An N atom (bonded to 2 C and Hf) of intact adsorbed Hf(NMe2)4 on bare (11$\bar{2}$0) face of 4H-SiC (adsorbed at a surface density of 0.93 × 10¹⁴ per cm²) was studied in r²SCAN on r²SCAN+rVV10 geometries (remark: partly dissociated, with a bond stretched by over 18%), where its initial-state Bader charge of N (no core hole) equals -1.28 e, its final-state partial charge on N from Bader analysis, including the charge of the core hole equals -1.20 e and its increase in the adsorbate's Bader electron population with the core hole (an overestimate of the charge transfer) equals 0.32.
Within PBEsol ΔSCF on r²SCAN+rVV10 geometries, an N atom (in C6H18N3Ti; bonded to 2 C and Ti) of the adsorbed product of the step O-H* + Ti(NMe2)4 → O-Ti(NMe2)3* + HNMe2 on hydroxyl-covered monoclinic ZrO$_2$($\bar{1}$11) with a bridging OH density of 4.5 × 10¹⁴ cm⁻² (adsorbed at a surface density of 0.75 × 10¹⁴ per cm²) (remark: not checked against measurements; the product may have lower forms) is found to have a N 1s core-level shift (CLS) referenced to N bonded to 2 C and Ti in a free Ti(NMe2)4 molecule of -0.55 eV.
interstitial H near the a-La$_2$O$_3$/a-HfO$_2$ interface (on the a-La$_2$O$_3$ side, 0.1 Å from interface 1, bonds: 1 O at charge +1, 1 Hf and 2 La at charge -1) was studied in DFT-HSE06 (remark: one site in one model; this method missed its lab check), where its E$_t$ − E$_v$ (+1/-1), a-La$_2$O$_3$ equals 3.11 eV, its trap depth below the conduction band of amorphous La$_2$O$_3$, +1/-1 transition equals 1.62 eV, its E$_t$ − E$_v$ (+1/-1), a-HfO$_2$ equals 3.79 eV and its trap depth below the conduction band of amorphous HfO$_2$, +1/-1 transition equals 1.76 eV.
Within r²SCAN+rVV10, the reaction O-H* + TiCl4 → O-TiCl3* + HCl (first ligand exchange) on AlN(10$\bar{1}$0) with OH and H coadsorbed on all surface Al and N sites, respectively (one per site) (cell area 0.93 nm²) (remark: this method missed its lab check on barriers; a higher saddle may lie on the way; other bonds change too) is found to have an activation energy from the adsorbed state of 0.92 eV, an E$_{TS}$ relative to the separated reactants of -0.80 eV and a reverse energy barrier starting from an intermediate of 0.54 eV.
Within r²SCAN on HSE06 geometries, F on O's site next to Si on Hf's site in monoclinic HfO2 (space group P21/c) (charge 0, spin 1/2, on the O site with 3 Hf at a mean 2.08 Å, about C1 symmetry, nucleus: Si with 3 O at 1.68 to 1.72 Å, part of the defect and with the most spin) (remark: the isotropic part lacks core polarization) is found to have a ²⁹Si Fermi contact term of -1879 MHz and a silicon-29 dipolar hyperfine coupling constant (A∥ − A$_{iso}$)/2 of -56.5 MHz.
Within DFT-PBEsol, polar orthorhombic ZrO$_2$ (space group 29) with cation-site Nd at 6.25% and compensating O vacancies on 1.56% of the O sublattice (ε = 0% (biaxial), (001) film, Zr$_{30}$Nd$_2$O$_{63}$ SQS supercell, uniform P reversal, oxygen moving across the cation planes via a Pbcm structure) (remark: not checked against measurements) is found to have a polarization switching barrier of 130.6 meV per formula unit, an energy offset of the reversed-polarization state from the starting state, without dopant migration of 3.7 meV per formula unit and a P$_s$ = ΔP/2 along the c axis of 66.2 μC cm⁻².
Within PBEsol ΔSCF on r²SCAN+rVV10 geometries, a Si atom (bonded to 3 Cl and Si, and to N of the surface) of intact adsorbed Si2Cl6 on Si(100)-(2×1) slab with one NH$_2$ at the same end of every dimer in a row and one H at the opposite end (adsorbed at a surface density of 0.85 × 10¹⁴ per cm²) (remark: its lab check passed, but had no case like this) is found to have a Si 2p3/2 core-level binding energy (CLBE, from the surface's pre-adsorption vacuum level, aligned to one measured peak) of 106.52 eV and a silicon 2p3/2 core-electron binding energy shift (ΔCEBE) from the same level in the substrate of 3.13 eV.
Within r²SCAN+rVV10//rev-vdW-DF2, splitting of chemisorbed CHCHN into adsorbed C$_2$H$_2$ and a nitrogen adatom on Al-terminated NiAl(100) (remark: the same calculation in rev-vdW-DF2 missed its lab check; a much lower path may exist) is found to have a forward barrier E$_a$,fwd, referenced to the adsorbed reactant of 1.92 eV.
A surface S atom (bonded to H and Zn, and to Mo of the adsorbate; accepting an H bond from S, donating an H bond to S; 0.1 Å below the adsorbate-free surface's top heavy atom) beside intact adsorbed MoO2Cl2 on zinc-blende ZnS(110), with one H2S for each top Zn, a third of them split into SH and H (coverage 0.82 per nm²) was studied in r²SCAN ΔSCF on r²SCAN+rVV10 geometries (remark: its lab check passed, but had no case like this; the surface is metastable, as it has a lower form), where its S 2p3/2 core-level binding energy (CLBE, from the surface's pre-adsorption vacuum level, aligned to one measured peak) equals 167.25 eV, its sulfur 2p3/2 core-electron binding energy shift (ΔCEBE) from the same level in the substrate equals 0.88 eV, its initial-state contribution to the S 2p3/2 core-level shift relative to the substrate peak equals 0.39 eV and its final-state component of the S 2p3/2 CLS (referenced to the substrate line) equals 0.49 eV.
Within optB88-vdW on rev-vdW-DF2 geometries, an ordered monolayer of the thiol C12H26S (R-SH → RS* + ½ H2, R = dodecyl) on uncoated θ-TaN(0001) whose outermost layer is Ta (coverage 5.38 molecules nm⁻², 2 per surface cell) (remark: not checked against measurements; noisy by about 0.05 eV) is found to have a substrate work function before coating of 5.27 eV.
Within r²SCAN+rVV10, a single Al adatom on bare anatase TiO2(101) (remark: the adatom is metastable, as it's lower once it enters or rearranges the surface; it lies within the top layers, so is no ordinary adatom; the program warned about an electronic state) is found to have a closest O separation at the energetically most favourable adsorption site of 1.74 Å, a z$_{ad}$ − z$_{top}$(clean) at the lowest-energy site of -0.08 Å, a net atomic charge from Bader analysis at the most stable site of 2.55 e and a magnitude of the adatom's Hirshfeld magnetic moment (spin only) at the lowest-energy site of 0.00 μB.
Within HISS, a nearest-neighbor H$_\text{i}$–Zn$_\text{Al}$ pair in α-Al$_2$O$_3$ (spin magnetic moments of 0 and 1 μB in charge states 0 and -1, respectively, metastable in charge state -1) (remark: one charge is never the lowest (negative U); this method missed its lab check) is found to have a trap level E$_t$ − E$_v$ (1−/0) of 7.63 eV and a trap depth E$_c$ − E$_t$ (1−/0) of 1.81 eV.
F on O's site next to a vacancy of Zn in wurtzite ZnO (space group P63mc) (net spin 1 μB at charge 0 and 0 μB at charge -1) was studied in r²SCAN + one-dimensional multiphonon theory with HSE06 coupling (remark: such values missed their lab check badly, and real capture can be far faster), where its electron trapping cross-section at 300 K, direct multiphonon mechanism, trap charge 0 before capture equals 2.6e-20 cm².
the gas-phase reaction between TiI4 and GeH2 yielding the insertion product Ti(GeH2I)I3 was studied in r²SCAN-D4//ωB97X-D3(BJ) (remark: the same calculation in ωB97M-V missed its lab check on activation energies), where its singlet TS enthalpy at 298 K with respect to the isolated reactants (step 2 of 2) equals -120.2 kJ/mol.
An O atom (in ClMoO2; bonded to Mo, and to Ni of the surface; one of 2 alike) of the adsorbed product of the step MoO2Cl2 → MoO2Cl* + Cl* on bare Ni(111) (coverage 1.20 per nm²) was studied in r²SCAN ΔSCF on r²SCAN+rVV10 geometries (remark: not checked against measurements; the product may have lower forms), where its O 1s binding energy shift relative to O bonded to Mo in gas-phase MoO$_2$Cl$_2$ (work function of the adsorbate-free surface added) equals -3.44 eV, its O 1s BE shift, initial-state part (adsorbate-free surface WF added, reference: O bonded to Mo in gas-phase MoO$_2$Cl$_2$) equals -0.49 eV and its electronic relaxation part of the work-function-corrected oxygen 1s XPS shift vs. O attached to Mo in MoO$_2$Cl$_2$ vapour (Φ of the adsorbate-free surface added) equals -2.95 eV.
Within r²SCAN+rVV10, one Al adatom on the Se-terminated face of free-standing Janus WSSe monolayer (2H phase) (remark: not checked against measurements) is found to have a binding energy of the free neutral atom to the sheet (positive if bound) of 0.93 eV.